Nb3MoN4 in No. 187, neutral Mo-site vacancy (V_Mo), cell size N_atoms = 32 | HSE06 | density of states within about 0.4 eV of the Fermi level 0.218 states/eV per atom